rev-vdW-DF2 predicts that the band of the Si-Cl stretch of Cl bonded to Si (2 modes per cell) at the reacting site after the step SiH2Cl2(g) → SiH2Cl* + Cl* (at the two atoms of one dimer (bare Si and bare Sn)) on otherwise H-covered Si(001)-2×1 (2.4 nm² cell) (remark: not checked against measurements; the product may have lower forms) has an infrared intensity I_⊥ (per cell, field perpendicular to the surface plane) of 35 km/mol. DFT-PBEsol gives the band of the antisymmetric C-H stretch of CH3 bonded to C (4 modes per cell) at the reacting site after the step O-H* + O-Hf(NEtMe)3* → (O)2Hf(NEtMe)2* + HNEtMe (earlier: Hf(NEtMe)4 binds at O-H and loses NEtMe as HNEtMe) on amorphous SiO2 with 4.1 OH/nm² (1.5 nm² cell) (remark: not checked against measurements; one small patch, and a learned potential made the glass; the product may have lower forms) an infrared intensity I_⊥ (per cell, field perpendicular to the surface plane) of 18 km/mol.